Simulation summary

reaction Rh(C2H4)2(acac)* → Rh(C2H4)2* + acac* on Rh(211) precovered with 7.3 CO per nm², 1.78 nm² cell, acac: acetylacetonate by rev-vdW-DF2 (remark: this method missed its lab check on clean surfaces' barriers; the barrier may be far too high, as the path may not begin at the reactant's lowest pose; a lower path may have been missed) -> activation barrier from the adsorbed reactant 0.73 eV, energy of the transition state relative to the gas-phase reactant -0.87 eV
SiH(CH₃)₃* dissociation into SiH(CH₃)₂* and CH₃* on Si-precovered Ir(111) (7.8 Si/nm²), surface cell area 1.03 nm² by RPBE//rev-vdW-DF2 (remark: the reactant is unbound in this method, so this means little) -> activation barrier from the adsorbed reactant 1.43 eV
reaction Co(iPr-amd)2* → Co(iPr-amd)* + iPr-amd* on Co/Si-terminated CoSi2(110), iPr-amd: N,N'-diisopropylacetamidinate by RPBE//rev-vdW-DF2 (remark: the surface itself rearranges; may be bound too weakly, as this method favours another spin; DFT didn't follow the whole path; further bonds break past the saddle; the reactant is unbound in this method, so this means little) -> activation barrier from the adsorbed reactant 0.47 eV
surface reaction CHCN(a) → CH(a) + CN(a) on NiSi(010) terminated by both Ni and Si atoms (cell with b < a < c) by RPBE//rev-vdW-DF2 -> activation barrier from the adsorbed reactant 1.08 eV
dissociation of adsorbed CH₃CH₂I into C₂H₅* and I* on Ru(0001) bearing 2.9 trimethylenemethane per nm², 1.02 nm² cell, tmm: trimethylenemethane by optB88-vdW//rev-vdW-DF2 (remark: the same calculation in rev-vdW-DF2 missed its lab check on clean surfaces' barriers) -> activation barrier from the adsorbed reactant 1.13 eV, reverse activation barrier from the separately adsorbed products 2.29 eV, energy of the transition state relative to the gas-phase reactant 0.66 eV
the reaction C2H5* → C2H4* + H* on Al/Cu-terminated η2-CuAl(001) (axes b < c < a) by rev-vdW-DF2 (remark: this method missed its lab check) -> activation barrier from the adsorbed reactant 1.32 eV
CHCHC* → CHC* + CH* on HfSi(210) (Si-term., b < c < a) by r2SCAN+rVV10//rev-vdW-DF2 (remark: the same calculation in rev-vdW-DF2 missed its lab check) -> activation barrier from the adsorbed reactant 1.76 eV
RhCl₃* → RhCl₂* + Cl* on Rh-precovered Al/Rh-terminated RhAl(110) (15.8 Rh/nm²), surface cell area 1.01 nm² by RPBE//rev-vdW-DF2 (remark: the surface itself rearranges; it may split as it lands) -> activation barrier from the adsorbed reactant 0.09 eV
reaction Al(CH3)2Cl* → Al(CH3)2* + Cl* on Al-terminated γ-TiAl(110) precovered with 6.6 I per nm², surface cell area 1.37 nm² by RPBE//rev-vdW-DF2 (remark: the surface itself rearranges; the layer rearranges into a higher form than its reference, and a lower one may exist; an adsorbed state may be short-lived; may include a further rebuilding of the surface; the reactant is unbound in this method, so this means little) -> activation barrier from the adsorbed reactant 0.66 eV
the reaction N2H4* → NH2NH* + H* on Mo(110) precovered with 2.7 N(CH3)2 per nm², 1.12 nm² cell by rev-vdW-DF2 (remark: this method missed its lab check on clean surfaces' barriers) -> activation barrier from the adsorbed reactant 0.42 eV, reverse activation barrier from the separately adsorbed products 1.87 eV, energy of the transition state less that on the clean surface, both relative to the gas 0.22 eV
Al(CH₃CH(CH₂)CH₃)Cl* -> Al(CH₃CH(CH₂)CH₃)* + Cl* on D023-ZrAl₃(110), Al terminated by r2SCAN+rVV10//rev-vdW-DF2 (remark: the same calculation in rev-vdW-DF2 missed its lab check) -> activation barrier from the adsorbed reactant 0.15 eV
surface reaction SiH₄* → SiH₃* + H* over CoSi(100) (Co/Si termination) at a Me-amd coverage of 3.2 per nm², 1.56 nm² cell, Me-amd: N,N'-dimethylacetamidinate by optB88-vdW//rev-vdW-DF2 (remark: the same calculation in rev-vdW-DF2 missed its lab check on clean surfaces' barriers; it may split as it lands; the layer has a lower arrangement that the search missed) -> activation barrier from the adsorbed reactant 0.36 eV
surface reaction SiF₂_ads → SiF_ads + F_ads on C54-type TiSi₂(131) terminated by both Si and Ti atoms (axis convention a < b < c) by optB88-vdW//rev-vdW-DF2 (remark: the same calculation in rev-vdW-DF2 missed its lab check) -> activation barrier from the adsorbed reactant 0.04 eV, energy of the transition state relative to the gas-phase reactant -2.39 eV
Al(CH₃CH(CH₂)CH₃)(CH₂CHCH₂)* → Al(CH₃CH(CH₂)CH₃)* + CH₂CHCH₂* on the Al-terminated NiAl(100) surface by r2SCAN+rVV10//rev-vdW-DF2 (remark: the same calculation in rev-vdW-DF2 missed its lab check) -> activation barrier from the adsorbed reactant 0.64 eV
SiH₃N(CH₃)₂* scission to SiH₂N(CH₃)₂* + H* over Ni-terminated δ-phase Ni₂Si (100) (lattice axes b < a < c) carrying 3.8 preadsorbed N(CH₃)₂ per nm², surface cell area 1.05 nm² by r2SCAN+rVV10//rev-vdW-DF2 (remark: the same calculation in rev-vdW-DF2 missed its lab check on clean surfaces' barriers; the surface itself rearranges; the layer rearranges into a higher form than its reference, and a lower one may exist) -> activation barrier from the adsorbed reactant 0.16 eV, energy of the transition state relative to the gas-phase reactant -1.61 eV, energy of the transition state less that on the clean surface, both relative to the gas 0.82 eV